PBEsol predicts that Cs2HgTe2 (space group I4/mmm, tetragonal) has a calculated electronic band gap of 1.60 eV.

HSE06 predicts that PbGe2SeTe2 (space group P3m1, trigonal) has a calculated electronic band gap of 0.94 eV.